First-principles data

Crystal, Space group, Functional, Formation energy [eV per atom]
CsSrAs, P-62m, r2SCAN+rVV10, -0.8